Computed values

tetragonal ZrO$_{2}$ [P4$_{2}$/nmc], tetragonal cell, [110] tension, otherwise stress-free by DFT-r2SCAN (remark: past the first instability in r2SCAN) -> transverse strain (along [001], at 20% tensile strain) 2.3 %, transverse strain (along [001], at 22.5% tensile strain) 3.1 %, transverse strain (along [001], at 25% tensile strain) 4.1 %, transverse strain (along [001], at 27.5% tensile strain) 5.2 %, transverse strain (along [001], at 30% tensile strain) 6.4 %, transverse strain (along [001], at 32.5% tensile strain) 7.6 %
TiN [Fm-3m], ordered alloy with Ir on 1 of 8 Ti sites, neutral Ti7IrN8 cell of symmetry Fm-3m, in tension along [100], other stresses relaxed by DFT-r2SCAN -> transverse strain (along [010], at 1% tensile strain) -0.3 %, transverse strain (along [010], at 1.75% tensile strain) -0.5 %, transverse strain (along [010], at 2.5% tensile strain) -0.8 %, transverse strain (along [010], at 5% tensile strain) -1.4 %, transverse strain (along [010], at 7.5% tensile strain) -2.0 %, transverse strain (along [010], at 10% tensile strain) -2.4 %
HfS2 [P-3m1], 1T polytype, in tension along [2-1-10], other stresses relaxed by r2SCAN+rVV10 (remark: past the first instability in r2SCAN+rVV10) -> transverse strain (along [01-10], at 15% tensile strain) -3.3 %, transverse strain (along [01-10], at 17.5% tensile strain) -4.0 %, transverse strain (along [01-10], at 20% tensile strain) -4.6 %, transverse strain (along [01-10], at 22.5% tensile strain) -5.3 %, transverse strain (along [01-10], at 23.8% tensile strain) -5.5 %, transverse strain (along [01-10], at 25% tensile strain) -5.8 %
cubic BaF$_{2}$ [Fm$\bar{3}$m], fluorite lattice, pulled along [111], free to deform laterally and in shear by DFT-r2SCAN -> transverse strain (along [1-10], at 1% tensile strain) -0.3 %, transverse strain (along [1-10], at 2.5% tensile strain) -0.8 %, transverse strain (along [1-10], at 5% tensile strain) -1.4 %, transverse strain (along [1-10], at 7.5% tensile strain) -2.0 %, transverse strain (along [1-10], at 10% tensile strain) -2.6 %, transverse strain (along [1-10], at 12.5% tensile strain) -3.0 %
Cu [Fm$\bar{3}$m], ordered Al-for-Cu substitution (1 per 16 Cu sites), neutral Cu$_{15}$Al cell with Im-3m symmetry, [110] tension, lateral contraction and shears free to relax by DFT-r2SCAN -> transverse strain (along [001], at 8.1% tensile strain) -8.3 %, transverse strain (along [001], at 8.8% tensile strain) -9.1 %, transverse strain (along [001], at 10% tensile strain) -11.1 %
BeSe [F-43m], in tension along [100], other stresses relaxed by DFT-r2SCAN -> transverse strain (along [010], at 15% tensile strain) -2.9 %, transverse strain (along [010], at 17.5% tensile strain) -3.2 %, transverse strain (along [010], at 20% tensile strain) -3.4 %, transverse strain (along [010], at 22.5% tensile strain) -3.6 %, transverse strain (along [010], at 25% tensile strain) -3.7 %, transverse strain (along [010], at 27.5% tensile strain) -3.8 %